Relaxed structures from a DFT study of a neutral Bi atom on Si's site in clean Si(001)-2×1, with its top layer of Sb

They can include metastable forms and reference structures, such as a clean host or a free molecule. Learned potentials proposed many of the starting structures, and made any amorphous part.

A slab (BiH32Sb16Si207, net moment 1 μB), relaxed in r2SCAN+rVV10 with the first 64 atoms held:
256
Lattice="15.3748 0 0 0 15.3748 0 0 0 32.5" pbc="T T F"
H 1.133 1.922 6
H 2.711 1.922 6
H 4.977 1.922 6
H 6.554 1.922 6
H 8.82 1.922 6
H 10.398 1.922 6
H 12.664 1.922 6
H 14.242 1.922 6
H 1.133 5.766 6
H 2.711 5.766 6
H 4.977 5.766 6
H 6.554 5.766 6
H 8.82 5.766 6
H 10.398 5.766 6
H 12.664 5.766 6
H 14.242 5.766 6
H 1.133 9.609 6
H 2.711 9.609 6
H 4.977 9.609 6
H 6.554 9.609 6
H 8.82 9.609 6
H 10.398 9.609 6
H 12.664 9.609 6
H 14.242 9.609 6
H 1.133 13.453 6
H 2.711 13.453 6
H 4.977 13.453 6
H 6.554 13.453 6
H 8.82 13.453 6
H 10.398 13.453 6
H 12.664 13.453 6
H 14.242 13.453 6
Si 0 1.922 6.968
Si 3.844 1.922 6.968
Si 7.687 1.922 6.968
Si 11.531 1.922 6.968
Si 0 5.766 6.968
Si 3.844 5.766 6.968
Si 7.687 5.766 6.968
Si 11.531 5.766 6.968
Si 0 9.609 6.968
Si 3.844 9.609 6.968
Si 7.687 9.609 6.968
Si 11.531 9.609 6.968
Si 0 13.453 6.968
Si 3.844 13.453 6.968
Si 7.687 13.453 6.968
Si 11.531 13.453 6.968
Si 0 0 8.327
Si 3.844 0 8.327
Si 7.687 0 8.327
Si 11.531 0 8.327
Si 0 3.844 8.327
Si 3.844 3.844 8.327
Si 7.687 3.844 8.327
Si 11.531 3.844 8.327
Si 0 7.687 8.327
Si 3.844 7.687 8.327
Si 7.687 7.687 8.327
Si 11.531 7.687 8.327
Si 0 11.531 8.327
Si 3.844 11.531 8.327
Si 7.687 11.531 8.327
Si 11.531 11.531 8.327
Si 1.921 3.843 9.682
Si 5.766 3.843 9.688
Si 9.609 3.843 9.683
Si 13.454 3.843 9.688
Si 1.921 7.688 9.682
Si 5.765 7.689 9.688
Si 9.609 7.689 9.683
Si 13.454 7.688 9.688
Si 1.92 11.536 9.679
Si 5.766 11.533 9.688
Si 9.609 11.533 9.683
Si 13.455 11.536 9.685
Si 1.92 15.37 9.679
Si 5.766 15.373 9.688
Si 9.609 15.373 9.683
Si 13.455 15.37 9.685
Si 1.915 1.915 11.031
Si 5.765 1.92 11.048
Si 9.61 1.92 11.038
Si 13.461 1.915 11.041
Si 1.92 5.766 11.039
Si 5.763 5.766 11.048
Si 9.611 5.766 11.038
Si 13.455 5.766 11.049
Si 1.914 9.616 11.031
Si 5.764 9.612 11.049
Si 9.609 9.612 11.038
Si 13.46 9.616 11.041
Si 1.921 13.453 11.042
Si 9.608 13.453 11.042
Si 5.765 13.453 11.053
Si 13.453 13.453 11.052
Si 0.007 1.919 12.405
Si 3.827 1.907 12.388
Si 7.694 1.919 12.404
Si 11.536 1.907 12.388
Si 0.006 5.766 12.409
Si 3.836 5.765 12.403
Si 7.693 5.766 12.401
Si 11.527 5.766 12.402
Si 0.006 9.613 12.405
Si 3.826 9.624 12.389
Si 7.692 9.613 12.404
Si 11.535 9.624 12.388
Si 0.006 13.453 12.407
Si 3.837 13.453 12.407
Si 7.693 13.453 12.408
Si 11.525 13.453 12.407
Si 3.813 3.827 13.742
Si 11.543 3.826 13.74
Si 3.813 7.704 13.742
Si 11.542 7.705 13.741
Si 0.009 0 13.769
Si 3.832 -0.001 13.768
Si 7.695 0.001 13.771
Si 0.011 3.841 13.767
Si 7.697 3.844 13.761
Si 0.01 7.691 13.768
Si 7.695 7.688 13.761
Si 0.009 11.532 13.769
Si 3.831 11.533 13.768
Si 7.695 11.531 13.771
Si 11.523 11.532 13.767
Si 11.524 15.373 13.767
Si 5.763 -0.001 15.111
Si 13.453 -0.001 15.111
Si 5.743 3.806 15.07
Si 9.634 3.805 15.106
Si 13.455 3.839 15.109
Si 5.742 7.727 15.069
Si 9.632 7.726 15.107
Si 13.455 7.691 15.11
Si 5.762 11.533 15.11
Si 9.609 11.533 15.149
Si 13.453 11.533 15.11
Si 9.61 15.373 15.149
Si 1.921 -0.001 15.152
Si 1.921 3.842 15.152
Si 1.92 7.692 15.152
Si 1.921 11.533 15.152
Si 5.541 5.767 16.307
Si 9.835 5.765 16.356
Si 1.918 1.921 16.521
Si 5.757 1.917 16.469
Si 9.613 1.917 16.522
Si 13.455 1.919 16.463
Si 1.902 5.767 16.52
Si 13.477 5.765 16.458
Si 1.918 9.613 16.521
Si 5.757 9.614 16.468
Si 9.612 9.615 16.523
Si 13.455 9.612 16.463
Si 1.922 13.453 16.523
Si 5.762 13.454 16.467
Si 9.61 13.452 16.521
Si 13.452 13.453 16.465
Si 7.655 1.87 17.849
Si 7.654 9.663 17.849
Si 3.867 1.917 17.859
Si 11.564 1.917 17.853
Si 15.344 1.921 17.856
Si 3.824 5.769 17.874
Bi 7.658 5.765 17.863
Si 11.615 5.766 17.866
Si 15.345 5.765 17.863
Si 3.867 9.616 17.859
Si 11.564 9.616 17.853
Si 15.343 9.612 17.856
Si 3.872 13.455 17.857
Si 7.657 13.452 17.852
Si 11.56 13.455 17.853
Si 15.344 13.453 17.855
Si 15.332 0 19.217
Si 3.883 3.837 19.222
Si 11.576 3.837 19.216
Si 15.333 3.839 19.221
Si 3.882 7.698 19.226
Si 11.577 7.696 19.216
Si 15.332 7.691 19.218
Si 3.882 11.537 19.223
Si 11.571 11.535 19.217
Si 15.33 11.531 19.219
Si 7.642 11.554 19.231
Si 3.884 15.373 19.224
Si 7.643 15.352 19.228
Si 11.572 15.373 19.218
Si 7.643 3.616 19.394
Si 7.64 7.915 19.391
Si 1.918 0 20.495
Si 1.92 3.841 20.499
Si 9.649 3.82 20.542
Si 1.917 7.692 20.499
Si 9.646 7.712 20.54
Si 1.918 11.533 20.495
Si 9.612 11.533 20.497
Si 9.611 15.373 20.496
Si 5.761 -0.001 20.672
Si 13.452 0.001 20.66
Si 5.723 3.818 20.72
Si 13.451 3.841 20.664
Si 5.724 7.717 20.722
Si 13.453 7.691 20.663
Si 5.757 11.535 20.673
Si 13.449 11.533 20.66
Si 1.923 1.918 21.827
Si 1.92 5.767 21.821
Si 9.606 5.766 21.831
Si 1.92 9.615 21.827
Si 1.917 13.454 21.823
Si 9.609 13.454 21.826
Si 9.628 1.898 21.855
Si 9.63 9.633 21.855
Si 5.746 1.898 22.101
Si 13.452 1.918 22.059
Si 5.761 5.767 22.077
Si 13.449 5.766 22.053
Si 5.746 9.636 22.102
Si 13.452 9.613 22.059
Si 5.756 13.454 22.071
Si 13.446 13.454 22.053
Si 0.106 1.924 23.281
Si 3.713 1.903 23.317
Si 7.799 1.922 23.296
Si 11.436 1.901 23.314
Si 0.104 5.766 23.279
Si 3.723 5.768 23.294
Si 7.797 5.766 23.296
Si 11.423 5.766 23.287
Si 0.105 9.616 23.282
Si 3.712 9.623 23.316
Si 7.801 9.617 23.297
Si 11.438 9.622 23.313
Si 0.099 13.455 23.278
Si 3.72 13.454 23.296
Si 7.796 13.453 23.288
Si 11.421 13.456 23.288
Sb 0.408 -0.001 24.967
Sb 0.436 3.845 24.967
Sb 3.388 3.845 24.979
Sb 8.142 3.844 24.979
Sb 11.098 3.843 24.973
Sb 0.423 7.69 24.963
Sb 3.373 7.687 24.984
Sb 8.133 7.691 24.977
Sb 11.086 7.684 24.978
Sb 0.418 11.538 24.97
Sb 3.368 11.543 24.993
Sb 8.149 11.538 24.981
Sb 11.106 11.546 24.989
Sb 3.357 15.362 24.997
Sb 8.13 15.372 24.977
Sb 11.085 15.358 24.997

A slab (BiH32Sb16Si207, net moment 1 μB), relaxed in r2SCAN+rVV10 with the first 64 atoms held:
256
Lattice="15.3748 0 0 0 15.3748 0 0 0 32.5" pbc="T T F"
H 1.133 1.922 6
H 2.711 1.922 6
H 4.977 1.922 6
H 6.554 1.922 6
H 8.82 1.922 6
H 10.398 1.922 6
H 12.664 1.922 6
H 14.242 1.922 6
H 1.133 5.766 6
H 2.711 5.766 6
H 4.977 5.766 6
H 6.554 5.766 6
H 8.82 5.766 6
H 10.398 5.766 6
H 12.664 5.766 6
H 14.242 5.766 6
H 1.133 9.609 6
H 2.711 9.609 6
H 4.977 9.609 6
H 6.554 9.609 6
H 8.82 9.609 6
H 10.398 9.609 6
H 12.664 9.609 6
H 14.242 9.609 6
H 1.133 13.453 6
H 2.711 13.453 6
H 4.977 13.453 6
H 6.554 13.453 6
H 8.82 13.453 6
H 10.398 13.453 6
H 12.664 13.453 6
H 14.242 13.453 6
Si 0 1.922 6.968
Si 3.844 1.922 6.968
Si 7.687 1.922 6.968
Si 11.531 1.922 6.968
Si 0 5.766 6.968
Si 3.844 5.766 6.968
Si 7.687 5.766 6.968
Si 11.531 5.766 6.968
Si 0 9.609 6.968
Si 3.844 9.609 6.968
Si 7.687 9.609 6.968
Si 11.531 9.609 6.968
Si 0 13.453 6.968
Si 3.844 13.453 6.968
Si 7.687 13.453 6.968
Si 11.531 13.453 6.968
Si 0 0 8.327
Si 3.844 0 8.327
Si 7.687 0 8.327
Si 11.531 0 8.327
Si 0 3.844 8.327
Si 3.844 3.844 8.327
Si 7.687 3.844 8.327
Si 11.531 3.844 8.327
Si 0 7.687 8.327
Si 3.844 7.687 8.327
Si 7.687 7.687 8.327
Si 11.531 7.687 8.327
Si 0 11.531 8.327
Si 3.844 11.531 8.327
Si 7.687 11.531 8.327
Si 11.531 11.531 8.327
Si 1.922 0 9.684
Si 5.764 0.001 9.69
Si 9.61 -0.001 9.685
Si 13.453 0 9.69
Si 1.922 3.843 9.686
Si 5.758 3.825 9.678
Si 9.617 3.824 9.672
Si 13.453 3.842 9.692
Si 1.922 7.688 9.687
Si 5.766 7.688 9.688
Si 9.608 7.687 9.683
Si 13.452 7.687 9.693
Si 1.922 11.533 9.686
Si 9.617 11.55 9.672
Si 13.453 11.531 9.692
Si 5.758 11.55 9.677
Si 1.921 1.921 11.045
Si 5.73 5.746 11.023
Si 9.646 5.745 11.011
Si 1.919 5.765 11.045
Si 1.918 9.611 11.045
Si 5.728 9.63 11.021
Si 9.644 9.629 11.013
Si 1.921 13.454 11.045
Si 5.764 1.918 11.061
Si 9.612 1.917 11.05
Si 13.455 1.921 11.056
Si 13.456 5.764 11.056
Si 13.455 9.609 11.057
Si 5.763 13.458 11.06
Si 9.611 13.457 11.05
Si 13.454 13.454 11.055
Si 7.694 5.55 12.265
Si 7.69 9.826 12.264
Si 0.007 1.921 12.413
Si 3.835 1.918 12.414
Si 7.694 1.899 12.414
Si 11.529 1.917 12.414
Si 0.007 5.764 12.416
Si 3.829 5.759 12.418
Si 11.531 5.759 12.418
Si 0.005 9.611 12.416
Si 3.83 9.616 12.417
Si 11.532 9.615 12.42
Si 0.007 13.454 12.413
Si 3.834 13.457 12.414
Si 7.694 13.477 12.414
Si 11.528 13.456 12.414
Si 0.01 0 13.777
Si 3.832 0 13.78
Si 7.697 0 13.79
Si 11.524 -0.001 13.78
Si 0.011 3.842 13.776
Si 3.828 3.837 13.779
Si 7.699 3.792 13.793
Si 11.529 3.837 13.779
Si 0.011 7.688 13.774
Si 3.78 7.688 13.769
Bi 7.704 7.688 13.799
Si 11.576 7.686 13.772
Si 0.01 11.533 13.776
Si 3.828 11.537 13.779
Si 11.528 11.537 13.779
Si 7.697 11.584 13.793
Si 5.762 0.001 15.124
Si 13.455 0 15.122
Si 5.758 3.838 15.122
Si 13.459 3.84 15.123
Si 13.478 7.687 15.131
Si 5.758 11.537 15.123
Si 13.458 11.533 15.123
Si 1.921 0 15.162
Si 9.614 -0.001 15.165
Si 1.919 3.842 15.163
Si 9.619 3.839 15.165
Si 1.899 7.688 15.171
Si 1.918 11.534 15.163
Si 9.619 11.536 15.164
Si 5.538 7.689 15.291
Si 9.846 7.685 15.341
Si 1.921 1.92 16.534
Si 5.764 1.92 16.48
Si 9.615 1.919 16.538
Si 13.456 1.92 16.476
Si 5.743 5.725 16.523
Si 1.921 5.761 16.536
Si 13.458 5.76 16.479
Si 1.92 9.615 16.536
Si 13.457 9.614 16.479
Si 5.741 9.651 16.524
Si 1.921 13.455 16.533
Si 5.762 13.455 16.481
Si 9.613 13.454 16.537
Si 13.455 13.454 16.477
Si 9.639 5.722 16.585
Si 9.637 9.65 16.584
Si 3.871 1.921 17.87
Si 7.659 1.922 17.865
Si 11.568 1.919 17.87
Si 15.346 1.921 17.868
Si 3.853 5.747 17.898
Si 11.589 5.747 17.899
Si 7.66 5.763 17.877
Si 15.347 5.76 17.871
Si 3.851 9.628 17.898
Si 7.658 9.61 17.877
Si 11.588 9.628 17.899
Si 15.345 9.614 17.871
Si 3.87 13.456 17.87
Si 7.658 13.451 17.865
Si 11.567 13.455 17.87
Si 15.345 13.453 17.868
Si 3.885 0.001 19.232
Si 7.647 -0.001 19.227
Si 11.578 0 19.233
Si 15.334 -0.001 19.23
Si 7.648 3.838 19.235
Si 15.333 3.838 19.235
Si 3.885 7.688 19.235
Si 7.647 7.687 19.234
Si 11.58 7.688 19.236
Si 15.334 7.687 19.227
Si 7.646 11.535 19.234
Si 15.333 11.535 19.235
Si 3.876 3.827 19.252
Si 11.591 3.827 19.252
Si 3.874 11.548 19.251
Si 11.589 11.549 19.253
Si 1.92 0 20.505
Si 9.61 -0.001 20.499
Si 1.914 3.833 20.519
Si 9.615 3.839 20.506
Si 1.92 7.687 20.505
Si 9.613 7.687 20.503
Si 1.913 11.541 20.52
Si 9.612 11.535 20.506
Si 5.768 0 20.672
Si 13.458 0 20.678
Si 5.767 3.84 20.678
Si 13.464 3.833 20.692
Si 5.766 7.687 20.676
Si 13.46 7.688 20.679
Si 5.765 11.535 20.678
Si 13.463 11.541 20.692
Si 1.916 1.913 21.842
Si 9.611 1.917 21.831
Si 1.921 5.765 21.831
Si 9.613 5.764 21.827
Si 1.921 9.609 21.832
Si 9.611 9.61 21.827
Si 1.917 13.461 21.842
Si 9.61 13.456 21.83
Si 5.768 1.919 22.07
Si 13.461 1.913 22.083
Si 5.768 5.764 22.068
Si 13.458 5.765 22.073
Si 5.767 9.61 22.068
Si 13.458 9.61 22.073
Si 5.768 13.456 22.07
Si 13.462 13.461 22.083
Si 0.114 1.913 23.313
Si 3.736 1.916 23.295
Si 7.801 1.92 23.293
Si 11.422 1.915 23.295
Si 0.114 5.765 23.298
Si 3.735 5.765 23.29
Si 7.802 5.764 23.289
Si 11.423 5.765 23.29
Si 0.114 9.61 23.298
Si 3.734 9.607 23.29
Si 7.8 9.611 23.289
Si 11.421 9.607 23.29
Si 0.114 13.463 23.313
Si 3.736 13.457 23.295
Si 7.8 13.456 23.293
Si 11.421 13.456 23.293
Sb 0.454 0.001 25.005
Sb 3.406 0 24.987
Sb 8.127 0 24.981
Sb 0.458 3.845 24.984
Sb 3.411 3.843 24.974
Sb 8.142 3.843 24.975
Sb 11.094 3.842 24.973
Sb 0.447 7.688 24.981
Sb 3.397 7.686 24.976
Sb 8.129 7.688 24.972
Sb 11.08 7.686 24.975
Sb 0.458 11.53 24.983
Sb 3.41 11.53 24.975
Sb 8.14 11.532 24.974
Sb 11.092 11.53 24.973
Sb 11.078 15.373 24.984
